Computed values

BeO in P63/m was studied in Tersoff (force field), where its relative energy E$_{rel}$ (reference: P42/mnm structure) equals 243.6 meV/atom.